Simulation summary

Crystal, Case, Functional, Remark, Isotropic ¹⁷O hyperfine constant A_iso [MHz], Electron–nuclear dipolar coupling constant T for ¹⁷O (A∥ = A_iso + 2T) [MHz]
baddeleyite-type hafnia, "vanadium substituting for Hf, charge -2, spin 3/2, about C1 symmetry, nucleus: O with 3 Hf at 2.09 to 2.19 Å and 1 V at 2.20 Å, 2.2 Å from the atom with the most spin", r²SCAN on HSE06 geometries, in a test radical the isotropic part was over 25% off the all-electron value, 0.07, 0.30